Calculated properties

* gas-phase dissociative ionization e⁻ + dmap → CH2NMe2⁺ + MeCHO + 2 e⁻, parent molecule: 1-dimethylamino-2-propoxyl radical: ωB97M-V//ωB97X-D3(BJ) (remark: not checked against measurements) thermochemical threshold energy at 0 K 5.48 eV
* an isolated pair of neutral Cr and Sn atoms, lowest electronic state found, head-on collision, by centre-of-mass energy: scalar-relativistic LDA (remark: not checked against measurements) distance of closest approach (at 1000 eV) 0.609 Å, distance of closest approach (at 3000 eV) 0.4293 Å
* Si-C bond breaking by H3PO4 in the water-solvated Si(OH)3-CH3 cluster model of a low-permittivity organosilicate, 3 extra explicit H2O, [etchant] = 1 M, dissociative mechanism: ωB97M-V/SMD//B3LYP-D4 (remark: this method missed its lab check) Gibbs energy barrier at 25 °C (largest rise from the reactants or any minimum reached first) 173.2 kJ/mol, log10 of the Eyring rate per bond in s⁻¹ (25 °C, 1 mol/L of etchant) -17.6, log10 of the second-order Eyring rate constant per bond in L mol⁻¹ s⁻¹ (25 °C, dilute limit) -17.6
* low-density a-InGaZnO4 model with ρ = 5.24 g·cm⁻³, O atom (bonded to 2 In and 1 Zn at 2.00 to 2.05 Å), defect-free, melt-quenched sample 2: r²SCAN (remark: such values missed their lab check; a learned potential made the glass) quadrupole coupling C_Q of ¹⁷O 4.60 MHz, field-gradient asymmetry η 0.61
* conversion of In(OH)2(OGa(OH)2(H2O))(H2O) into Ga(OH)3(H2O) and InCl(OH)2(H2O) by reaction with HCl in water, pure water as a continuum only, non-dissociated solutes at 1 mol/L: ωB97M-V/SMD//B3LYP-D4 (remark: checked against only a few measurements) Gibbs energy of reaction at 25 °C -56.2 kJ/mol, electronic energy of reaction -33.6 kJ/mol
* bare AlN (10-10) substrate, O atom (in C2H3O2; bonded to C, and to Al of the surface; one of 2 alike) of reacted acetic acid (split into C2H3O2 (on Al) and H (on N)), at a coverage of 1.08/nm²: PBEsol ΔSCF on r2SCAN+rVV10 geometries (remark: not checked against measurements; other products may be lower) core-level O 1s binding-energy shift (relative to O bonded to C in gaseous AcOH) -0.33 eV
* AuGa2 (#225), r2SCAN lattice parameters and atomic positions: PBEsol + Boltzmann transport with a constant mean free path (remark: the same calculation in r2SCAN missed its lab check) apparent carrier density from the size of the mean Hall coefficient at 295 K 46.7 ×10²² cm⁻³, Hall mobility at 295 K per nm of mean free path 0.130 cm²/(V s)
* dissociation of Sc(cyclo[C(CH2)CHCHCHCH])* into Sc* and cyclo[C(CH2)CHCHCHCH]* on the Al/Sc-terminated Al3Sc(111) surface: RPBE//rev-vdW-DF2 (remark: a much lower path may exist; DFT didn't follow the whole path) activation barrier from the adsorbed reactant 2.21 eV
* (-111) surface of β-ZrF4, reaction Zr* + 4 F* + Al(CH3)3(g) → Zr vacancy + ZrF3(CH3)(g) + AlF(CH3)2(g) at a top Zr atom (originally bonded to 6 F), 1.80 nm² supercell: r2SCAN+rVV10 (remark: this method missed its lab check on which materials etch) overall reaction energy per atom removed 2.96 eV
* bond-breaking step that turns adsorbed Ti(NH2)I into adsorbed Ti(NH2) plus iodine adatom on N/Ti-terminated TiN(100): RPBE//rev-vdW-DF2 (remark: the top lies below the separated reactants or products) activation barrier from the adsorbed reactant 1.31 eV
* H/Si0.5Ge0.5(100)-(2×1) with two H per dimer, one on each atom, Al atom (in C4H10Al; bonded to 2 C, and to Ge of the surface) of reacted AlEt3 (split into C4H10Al (on Ge) and C2H5 (on Si)), at a coverage of 0.82/nm²: r2SCAN ΔSCF on r2SCAN+rVV10 geometries (remark: its lab check passed, but had no case like this; one random arrangement of the alloy; its calibration, in a metal, may not carry over; other products may be lower) core-level Al 2p3/2 binding energy (from the vacuum level of the adsorbate-free surface, calibrated to one measured line) 77.92 eV
* gaseous GaMe3(NH3), name: amminetrimethylgallium: r2SCAN-D4//ωB97X-D3(BJ) (remark: not checked against measurements) vertical ionization energy 8.43 eV, adiabatic ionization energy 7.57 eV
* initially unpassivated copper (111) surface with fluorine adsorbed to an areal density of 18.2 atoms/nm², reaction F(g) → F(surface), 0.66 nm² supercell: rev-vdW-DF2//r2SCAN+rVV10 (remark: r2SCAN+rVV10 missed its lab check; a rebuilt layer, which a real surface needn't reach) mean reaction energy (from zero up to this coverage) -3.70 eV
* gaseous SnHCl3, name: trichlorohydridotin: B2GP-PLYP-D3(BJ)//ωB97X-D3(BJ) (remark: not checked against measurements) vertical ionization energy 11.79 eV, adiabatic ionization energy 10.94 eV, vertical electron affinity 0.47 eV, adiabatic electron affinity 1.86 eV, anion vertical detachment energy 3.23 eV
* α-cristobalite SiO2(101) with 4.9 single silanols per nm², reaction O-BCl2* + NH3 → O-BCl(NH2)* + HCl (co-reactant's ligand exchange; following O-H* + BCl3 → O-BCl2* + HCl; the grafted B is bonded to one O of the surface), 1.63 nm² cell: ωB97M-V//r2SCAN+rVV10 with a CCSD(T) cluster correction (remark: not checked against measurements) adsorption energy before reaction (negative if bound) -1.50 eV
* SiH3(NMe2) adsorbed on W(110), with half a layer of O in threefold hollows (2×1), coverage 0.88 per nm², reacted: split into SiC2H8N (on O) and H (on W), 1 Si-H bond opened: vdW-DF2 (remark: not checked against measurements; other products may be lower) reactive adsorption energy from the gas (negative if exothermic) -1.29 eV
* P63mc 4H-SiC with 1.56% substitution of Si by Ga (7.6×10²⁰ cm⁻³), ordered array of neutral impurities on hexagonal (h) sites, 4 nearest-neighbor C, pure host's r2SCAN lattice, local symmetry 3m, spin-orbit coupling neglected: LAK on r2SCAN geometries (remark: the same calculation in HSE06 missed its lab check; another form is close in energy, and other methods may prefer it) calculated change in the band gap on doping (between the host-like band edges) -0.052 eV
* bond scission of adsorbed CH3CH2CH2CH2 that gives CH3CH2CH2CH* and H* on ruthenium (0001): harmonic transition-state theory on RPBE//rev-vdW-DF2 log10 of the forward rate constant in s⁻¹ (200 °C) 10.5, log10 of the forward rate constant in s⁻¹ (300 °C) 10.9, log10 of the forward rate constant in s⁻¹ (400 °C) 11.2, log10 of the backward rate constant in s⁻¹ (300 °C, per site at unit coverages) 5.8
* gaseous WH⁻, anion of: tungsten monohydride: ωB97M-V//ωB97X-D3(BJ) ground-state spin multiplicity 5
* dissociative attachment process e + VOF → O + VF⁻ in the gas phase: CCSD(T)//ωB97X-D3(BJ) (remark: not checked against measurements; some of this molecule's thresholds have a large triples correction) thermochemical threshold energy at 0 K 5.63 eV
* amorphous In-Ga-Zn-O (In:Ga:Zn = 2:1:2), Zn atom (bonded to 4 O; 3.37 Å from the defect) at interstitial H (charge -1; as H on metal; nearest metals Zn at 1.8 Å, In at 1.9 Å, Zn at 2.4 Å, In at 3.3 Å and Zn at 3.4 Å): r²SCAN (remark: such values missed their lab check; a learned potential made the glass; usually not the lowest form at this charge) quadrupole coupling C_Q of ⁶⁷Zn 16.7 MHz, field-gradient asymmetry η 0.56
* atomic hydrogen occupying a subsurface interstice of nickel/silicon-terminated NiSi(111), axes b < a < c, 1.3 H atoms/nm², most stable site up to 2.15 Å deep: RPBE on rescaled rev-vdW-DF2 geometries (remark: the same calculation in rev-vdW-DF2 missed its lab check on pure metals) absorption energy (H taken from gaseous ½ H2, negative if exothermic) 0.78 eV, energy relative to H on the surface 1.31 eV
* antipolar orthorhombic (Pbca) Hf0.5Zr0.5O2 with Si on 6.25% of the cation sites, clamped to the polar phase's (111) plane at +2% biaxial strain, in its own lowest orientation, one quasi-random Hf15Zr15Si2O64 cell: r2SCAN+rVV10 effective coordination number of Si 4.3, mean bond length of Si 1.724 Å, effective coordination number of Hf 6.6, mean bond length of Hf 2.143 Å, effective coordination number of Zr 6.7, mean bond length of Zr 2.160 Å
* the reaction MoOF4* + SiH3* → MoOF3* + SiH3F* on Mo(110): RPBE//rev-vdW-DF2 (remark: this method puts whole depositions too far uphill) reaction energy (each species adsorbed separately) -1.10 eV
* am-Ga2O3, O atom (bonded to 3 Ga at 1.85 to 1.94 Å), defect-free, melt-quenched sample 3: HSE06 on r2SCAN geometries (remark: such values missed their lab check; a learned potential made the glass) quadrupole coupling C_Q of ¹⁷O 4.96 MHz
* S on the Si site at the (114)[1-10] symmetric tilt grain boundary in C11b WSi2, X_Si substitutional at the GB, distance to GB plane 0.7 Å, one X atom per 0.82 nm²: r²SCAN (remark: not checked against measurements) segregation energy from a substitutional site in bulk WSi2 (negative if bound) -0.96 eV
* a free-standing (101) film of 8 cation layers cut from polar orthorhombic (Pca21) Hf0.5Zr0.5O2, polar axis c, Hf and Zr in alternate planes, at -3% biaxial strain, with 1 × (OH⁻ added on the positive face and H⁺ added on the negative face) per 35 Å² cell: one-shot HSE06 on r2SCAN+rVV10 orbitals and geometries (remark: not checked against measurements) surface energy (mean of both faces, relative to the equally strained crystal and free H2O at 0 K) 1.07 J/m², energy relative to the bulk monoclinic (P21/c) phase without strain and free H2O at 0 K 434.6 meV per cation, energy of the equally strained crystal that it was cut from relative to the bulk monoclinic (P21/c) phase without strain 144.4 meV per cation
* gas-phase dissociation Si(nPr)Cl3⁺ → SiCl3 + nPr⁺ (rearranged): ωB97M-V//ωB97X-D3(BJ) (remark: not checked against measurements) dissociation energy at 0 K 1.00 eV
* diamond cubic Si (Fd-3m), interstitial Pt, charge +1, spin 1/2, about C2h symmetry: r2SCAN on HSE06 geometries (remark: probably depends on the cell's size) net spin on all the Pt atoms 0.05 electrons, net spin on all the Si atoms 0.95 electrons
* rutile TiO2 supercell (8 formula units) containing 1 interstitial H plus 1 N substituting for O, space group Cm, lowest-energy configuration sampled, fully relaxed at zero pressure, a ≤ b in the parent rutile frame: r2SCAN+rVV10 (remark: not checked against measurements) lattice constant a 4.553 Å, lattice constant b 4.656 Å, lattice constant c 2.959 Å, volume per formula unit 31.37 Å³, largest deviation of a cell angle from 90° 0.3 degrees
* atomic Cl adsorbed on Si-terminated C54-TiSi2(111) precovered with 4.4 CH3CH(CH3)O per nm², supercell area of 1.36 nm²: rev-vdW-DF2 (remark: the surface itself rearranges; the layer has a lower arrangement that the search missed; the search may have missed a lower arrangement of the layer) net Bader charge on the adsorbate -0.74 e, work function change on adsorption 0.25 eV, highest harmonic wavenumber of the adsorbate 245 cm-1
* wurtzite GaN, Zr(i), minimum-energy geometry along the jump path: r²SCAN (remark: a rival form or path lies close; a doubtful electronic state; not checked against measurements) lowest principal value of the elastic dipole (positive if it expands the crystal) (charge +2, Fermi level at the valence band top) 27.1 eV, middle principal value of the elastic dipole (positive if it expands the crystal) (charge +2, Fermi level at the valence band top) 33.0 eV, highest principal value of the elastic dipole (positive if it expands the crystal) (charge +2, Fermi level at the valence band top) 34.1 eV